formula, theory, remark, result
(Cl_S)_2 complex on adjacent sites across the thickness of a free-standing 2H-MoS2 single layer, r2SCAN+rVV10, not checked against measurements, formation energy when neutral (from Cl2 gas and α-S) 1.77 eV
substitutional Co on the W site next to S vacancy in freestanding 2H-WS2 monolayer, rev-vdW-DF2, "a lower bound, as the guest's own compounds aren't counted; not checked against measurements", "formation energy when neutral (W-rich, with Co from hcp Co) 3.78 eV; formation energy when neutral (S-rich, with Co from hcp Co) 2.54 eV"
substrate-free 1L 2H-MoTe2 with one Al adatom, HSE06 hybrid DFT, not checked against measurements, formation energy when neutral (from fcc Al) 2.08 eV
In adatom on free-standing monolayer phosphorene, r2SCAN+rVV10, depends on the cell's size; a carrier spreads over the cell; not checked against measurements, formation energy when neutral (from solid In) 0.83 eV
Sn-substitutional Mg in freestanding ML 1T-SnS2, rev-vdW-DF2, not checked against measurements, formation energy when neutral (from hcp Mg and α-Sn) -0.22 eV
N-site Au substitutional in a freestanding hexagonal BN sheet, rev-vdW-DF2, not checked against measurements, formation energy when neutral (from fcc Au and N2 gas) 7.54 eV
Mg on Ga's site in free-standing monolayer GaS, rev-vdW-DF2, not checked against measurements, formation energy when neutral (from hcp Mg and solid Ga) 0.09 eV
same-plane divacancy V_2S in freestanding 1L-SnS (puckered phase), r2SCAN+rVV10, the same atoms are lower as another defect; not checked against measurements, formation energy when neutral (from α-S) 4.22 eV; formation energy when neutral (Sn-rich) 2.69 eV; formation energy when neutral (S-rich) 4.22 eV
substitutional Hf on the W site in freestanding 2H-WSe2 monolayer, HSE06 hybrid DFT, not checked against measurements, formation energy when neutral (from hcp Hf and bcc W) -0.79 eV
Ta replacing one W atom in an isolated Janus WSSe monolayer of 2H type, r2SCAN+rVV10, not checked against measurements, formation energy when neutral (from bcc Ta and bcc W) -0.66 eV
Cl_ad on free-standing ML β-As, r2SCAN+rVV10, not checked against measurements, formation energy when neutral (from Cl2 gas) -0.32 eV
interstitial Ga inside the layer in free-standing monolayer GaSe, rev-vdW-DF2, the same atoms are lower as another defect; not checked against measurements, formation energy when neutral (from solid Ga) 2.41 eV; formation energy when neutral (Ga-rich) 2.41 eV; formation energy when neutral (Se-rich) 3.47 eV
I_Se in free-standing monolayer InSe, rev-vdW-DF2, "depends on the cell's size; its spin or shape changed in this method; a lower bound, as the guest's own compounds aren't counted; not checked against measurements", "formation energy when neutral (In-rich, with I from solid I) 0.17 eV; formation energy when neutral (Se-rich, with I from solid I) 1.06 eV"
free-standing BiOCl monolayer with an O adatom, r2SCAN+rVV10, the same atoms are lower as another defect; not checked against measurements, formation energy when neutral (from O2 gas) 2.39 eV
Rh_Pd in free-standing monolayer penta-PdS2, rev-vdW-DF2, "a lower bound, as the guest's own compounds aren't counted; not checked against measurements", "formation energy when neutral (S-rich, with Rh from fcc Rh) 0.02 eV; formation energy when neutral (Pd-rich, with Rh from fcc Rh) 0.61 eV"
S-substitutional O in freestanding ML 1T-ZrS2, r2SCAN+rVV10, not checked against measurements, formation energy when neutral (from O2 gas and α-S) -2.47 eV
substitutional Fe on the Mo site in freestanding 2H-MoSe2 monolayer, r2SCAN+rVV10, not checked against measurements, formation energy when neutral (from bcc Fe and bcc Mo) 2.93 eV
Zr-substitutional Ti in freestanding ML 1T-ZrSe2, rev-vdW-DF2, not checked against measurements, formation energy when neutral (from hcp Ti and hcp Zr) 0.85 eV
Au on S's site in free-standing monolayer 1T-HfS2, rev-vdW-DF2, "depends on the cell's size; a lower bound, as the guest's own compounds aren't counted; not checked against measurements", "formation energy when neutral (Hf-rich, with Au from fcc Au) 0.16 eV; formation energy when neutral (S-rich, with Au from fcc Au) 2.52 eV"
C_Se in free-standing monolayer penta-PdSe2, r2SCAN+rVV10, not checked against measurements, formation energy when neutral (from graphite and solid Se) 3.24 eV
Sn-substitutional Si in freestanding ML 1T-SnSe2, HSE06 hybrid DFT, not checked against measurements, formation energy when neutral (from diamond-structure Si and α-Sn) 0.35 eV